Computed values

Within Boltzmann equation in r2SCAN+rVV10, cubic ZrOS is found to have a proportion of κ_L due to wave-like phonon tunnelling at 300 K (Boltzmann equation, r2SCAN) of 1.80 %, a highest-to-lowest directional ratio of lattice thermal conductivity κ_l at 300 K obtained by solving the BTE with r2SCAN force constants of 1.00, a smallest principal value of the lattice thermal conductivity tensor at 300 K from the Boltzmann transport equation with r²SCAN of 9.58 W m⁻¹ K⁻¹, an average phonon linewidth-to-frequency ratio at 300 K from the Boltzmann transport equation with r2SCAN of 0.72 % and a direction-averaged lattice thermal conductivity κ_L at 300 K from dispersion-corrected r2SCAN of 9.58 W m⁻¹ K⁻¹.
Within Boltzmann equation in r2SCAN, hexagonal CaAl12O19 in P63mc, hexagonal is found to have a proportion of κ_L due to wave-like phonon tunnelling at 300 K (Boltzmann equation, r2SCAN) of 38.44 % and an average phonon linewidth-to-frequency ratio at 300 K from the Boltzmann transport equation with r2SCAN of 2.77 %.